Task: estimate the r²SCAN result for ScAg2Zn (Fm-3m).
Answer: bulk elastic modulus 98 GPa

Q: What does r²SCAN give for Y2Pd4AlSn (P-3m1)?
A: The bulk elastic modulus is 114 GPa.

Task: estimate the r2SCAN+rVV10 result for C13H13NO (P-1).
Answer: bulk elastic modulus 13 GPa

Task: estimate the r2SCAN+U result for Sr3Mn2O6 (R-3c).
Answer: bulk elastic modulus 121 GPa

Task: estimate the r²SCAN result for BaPd2Au (R-3m).
Answer: bulk elastic modulus 91 GPa

Task: estimate the r²SCAN result for ordered Hf0.5Ti1.5Fe (P4/mmm).
Answer: bulk elastic modulus 108 GPa

Q: What does r²SCAN give for FeGe2 (P42/mnm)?
A: The bulk elastic modulus is 99 GPa.

Q: What does r²SCAN give for Ca9Al4 (I4/m)?
A: The bulk elastic modulus is 29 GPa.

Q: What does r²SCAN give for BaAlF6 (R-3m)?
A: The bulk elastic modulus is 61 GPa.

Q: What does r2SCAN+rVV10 give for Ba2SbS3 (Immm)?
A: The bulk elastic modulus is 46 GPa.

Task: estimate the r²SCAN result for GdCo2Si2 (I4/mmm).
Answer: bulk elastic modulus 151 GPa

Task: estimate the r²SCAN result for Sr2Pd6SiB (R-3m).
Answer: bulk elastic modulus 113 GPa